Calculated properties

Sc₆AlN₇ (Immm, No. 71) by HSE (remark: doubtful: it includes the strain energy of another functional's geometry) -> formation enthalpy -1.96 eV/atom